Computed values

Q: What does r2SCAN+rVV10 give for single W atom on freestanding monolayer 1H-MoS<sub>2</sub> with one Mo and its six coordinating S atoms removed (at the transition state for passing through)?
A: The energy required to deform the sheet is 1.66 eV.

Task: estimate the r2SCAN+rVV10 result for a single Ir atom on unsupported pristine trigonal-prismatic (1H) monolayer MoS<sub>2</sub> at 6% equibiaxial tensile strain (at the transition state for passing through).
Answer: energy required to deform the sheet 4.66 eV

Q: What does rev-vdW-DF2 give for one Mo atom on free-standing monolayer 1H-NbS2 with one S vacancy in the upper face (at the transition state for passing through)?
A: The energy required to deform the sheet is 3.71 eV.

Task: estimate the r2SCAN+rVV10 result for lone indium atom on a free-standing one-layer 1T-SnS<sub>2</sub> membrane with one missing S atom in the top face (at the transition state for passing through).
Answer: energy required to deform the sheet 3.57 eV